| crystal | space group | case | theory | remark | result |
|---|---|---|---|---|---|
| CaSiN₂ | Pbca | P_Si center, direct coordinates 0.23 0.52 0.81, Wyckoff symbol 8c | HSE06 | - | (+1/-1) thermodynamic transition level above the valence band edge 4.07 eV; (+1/-1) thermodynamic transition level below the conduction band edge 0.67 eV |
| Ti3P-type Ta₃Ge | - | tantalum hopping between interstitial positions, path: the easiest | r2SCAN on a learned potential's paths | - | E_mig 0.51 eV |
| NaUP₃O₁₁ (010) surface | P2₁/c | outermost layer NaO, subsurface 2 O | r2SCAN | - | ESS − EV (filled surface states) 0.22 eV; unoccupied surface-state position below the conduction band edge 0.24 eV; isotropic surface stress f (tensile positive) 0.2 N/m |
| Ca₅Se₄S (010) surface | Immm | outermost layer Ca₅Se₄S, subsurface Ca₅Se₄S, from the bulk band edges | HSE06 | - | ionization energy 5.18 eV |
| 2H-MoS₂ | - | N_S–Nb_Mo | HSE06 | shallow levels aren't counted | upper limit of the stable charge-state range 0 e; most negative stable charge state -2 e |
| Y₂(CN₂)₃ | R-3c | Hf_Y center | r2SCAN with HSE06 band edges | - | ZPL energy for hole capture by the -1 charge state 3.91 eV; lattice reorganization energy λ (h⁺ capture, initial q = -1) 1.29 eV; average phonon energy for hole capture in charge state -1 89 meV; ΔEb (classical, nonradiative hole capture, q = -1) 1.34 eV; vertical emission energy for radiative hole capture by the -1 state 2.63 eV; spectral width of the emission at T = 300 K (h⁺ capture, initial q = -1) 0.82 eV |
| Sr₂(CN₂)Cl₂ | C2/m | O_Cl center | HSE06 | - | (+1/0) thermodynamic transition level above the valence band edge 0.68 eV; donor ionization energy (+1/0) 4.78 eV; acceptor ionization energy (0/-1) 1.40 eV; (0/-1) thermodynamic transition level below the conduction band edge 4.06 eV |
| Rb₂HgSnTe₄ (110) surface | I-42m | outermost layer half a layer of Rb, subsurface Te | r2SCAN+rVV10 | - | E_surf 0.30 J m⁻² |